Calculated properties

Task: estimate the PET-OMAD-S (machine-learned potential) result for AlPS2Se2 (P1, No. 1).
Answer: G_VRH 13.88 GPa, modulus of elasticity (Hill average) 34.48 GPa, Poisson's ratio νH in the Hill approximation 0.242, speed of sound (longitudinal, polycrystalline) 3.537 km/s, polycrystalline transverse sound velocity 2.065 km/s and Debye temperature from elastic constants 237.0 K

Task: estimate the MACE-MPA-0 (machine-learned potential) result for Al4SnO8 (C2/m, No. 12).
Answer: G_VRH 83.29 GPa, modulus of elasticity (Hill average) 213.1 GPa, Poisson's ratio νH in the Hill approximation 0.279, speed of sound (longitudinal, polycrystalline) 8.088 km/s, polycrystalline transverse sound velocity 4.477 km/s and Debye temperature from elastic constants 669.7 K

Q: What does PET-OMat-S (machine-learned potential) give for Tl3PS3 (R3m, No. 160)?
A: The G_VRH is 4.62 GPa, the modulus of elasticity (Hill average) is 12.48 GPa, the second-order elastic constant C11 is 21.15 GPa, the second-order elastic constant C12 is 9.79 GPa, the second-order elastic constant C13 is 10.01 GPa and the second-order elastic constant C33 is 23.77 GPa.

Q: What does PET-OMat-S (machine-learned potential) give for LaTaNbRu3 (I4/mmm)?
A: The G_VRH is 54.18 GPa, the modulus of elasticity (Hill average) is 144.8 GPa, the maximum phonon frequency at Γ (simulation cell) is 236.8 cm^-1, the Poisson's ratio νH in the Hill approximation is 0.336, the speed of sound (longitudinal, polycrystalline) is 4.502 km/s and the polycrystalline transverse sound velocity is 2.235 km/s.